Computed values

[r2SCAN, from the Fermi surface] L12 AuPd₃: average plasma frequency ωp = 6.16 eV
[r2SCAN, from the Fermi surface] cubic BiAgPd₂ [Fm3̄m]: average plasma frequency ωp = 5.92 eV
[r2SCAN+rVV10, from the Fermi surface] monoclinic K₂Sb₃Te₆ [C2/m]: average plasma frequency ωp = 2.00 eV
[r2SCAN, from the Fermi surface] Zr4CN [C2/m]: average plasma frequency ωp = 4.12 eV
[r2SCAN, from the Fermi surface] orthorhombic In₆Cu₆Y [Immm]: average plasma frequency ωp = 5.19 eV
[r2SCAN, from the Fermi surface] tetragonal RhZr₂Y₂ [I4/mmm]: average plasma frequency ωp = 3.48 eV
[r2SCAN, from the Fermi surface] orthorhombic Sn₃InMg₂ [Cmmm]: average plasma frequency ωp = 7.32 eV
[r2SCAN, from the Fermi surface] Hf4N3 [C2/m]: average plasma frequency ωp = 4.08 eV
[r2SCAN, from the Fermi surface] beta-manganese monoboride: average plasma frequency ωp = 2.77 eV
[r2SCAN+rVV10, from the Fermi surface] AuBi2 [I4/mmm]: average plasma frequency ωp = 7.56 eV
[r2SCAN, from the Fermi surface] Zr4CN3 [R-3m]: average plasma frequency ωp = 6.85 eV
[r2SCAN, from the Fermi surface] FeB-type hafnium monosilicide [Pnma]: average plasma frequency ωp = 2.94 eV
[r2SCAN, from the Fermi surface] Sc2IrCd [P4/mmm]: average plasma frequency ωp = 4.17 eV
[r2SCAN, from the Fermi surface] tetragonal Nb₅Si₃ (pentaniobium trisilicide) [I4/mcm]: average plasma frequency ωp = 2.99 eV
[r2SCAN, from the Fermi surface] tetragonal Al₄Au₈Y [I4/mmm]: average plasma frequency ωp = 5.09 eV
[r2SCAN+rVV10, from the Fermi surface] tetragonal Au₃Nb [P4/mmm]: average plasma frequency ωp = 6.43 eV